Calculated properties

low-density non-crystalline InGaZnO4 (mass density 5.53 g/cm³), O atom (bonded to 2 In and 3 Zn; to 1 In and 3 Zn without the defect; 3.58 Å from the defect) at interstitial H (charge +1; as a hydroxyl; nearest metals In at 2.5 Å, Zn at 2.6 Å, In at 2.6 Å, Zn at 2.7 Å and Ga at 2.9 Å); DFT-r2SCAN (remark: not checked against measurements; a learned potential made the glass; includes a lasting rearrangement of the glass; without the cell's charged background, about 0.2 eV higher per unit of positive charge; with the core hole its sign may differ); initial-state O 1s binding energy relative to the average for oxygen in the defect-free film -0.12 eV; initial-state chemical shift of the O 1s XPS binding energy from the same atom's defect-free value 0.01 eV
amorphous oxide with a metal composition of In:Ga:Zn = 1:1:2, O atom (bonded to 2 Ga and 1 Zn; 3.01 Å from the defect) at an O vacancy (charge 0; the missing O was bonded to 2 Ga and 1 Zn; nearest metals Ga at 1.5 Å, Ga at 1.8 Å, Ga at 3.2 Å, Zn at 3.3 Å and Zn at 3.4 Å); DFT-r2SCAN (remark: not checked against measurements; a learned potential made the glass; includes a lasting rearrangement of the glass; with the core hole its sign may differ); initial-state O 1s binding energy relative to the average for oxygen in the defect-free film -0.28 eV; initial-state chemical shift of the O 1s XPS binding energy from the same atom's defect-free value -0.04 eV
amorphous oxide with a metal composition of In:Ga:Zn = 1:3:2, O atom (bonded to 3 Ga; 2.75 Å from the defect) at an O vacancy holding two H (charge +2; as one H on metal and a hydroxyl; the missing O was bonded to 2 Ga and 1 Zn; nearest metals Ga at 1.7 Å, Zn at 1.9 Å, Ga at 2.5 Å, Ga at 3.1 Å and In at 3.5 Å); DFT-r2SCAN (remark: not checked against measurements; a learned potential made the glass; without the cell's charged background, about 0.2 eV higher per unit of positive charge; with the core hole its sign may differ); initial-state O 1s binding energy relative to the average for oxygen in the defect-free film 0.14 eV; initial-state chemical shift of the O 1s XPS binding energy from the same atom's defect-free value -0.21 eV